tetragonal Y3Rh2Ag in P4/mmm, No. 123, under biaxial strain of +0.75% in the (001) plane; DFT-r2SCAN; atomic volume: 21.4 Å^3/atom
orthorhombic Pb2Sn2Se3Te in Pmmm, No. 47; DFT-PBEsol; atomic volume: 28.6 Å^3/atom
tetragonal CoNi2Ga3 in P4/mmm, No. 123; DFT-r2SCAN; atomic volume: 11.8 Å^3/atom
hexagonal Pd5In in P-62m, No. 189; MACE-MPA-0 (machine-learned potential); atomic volume: 16.2 Å^3/atom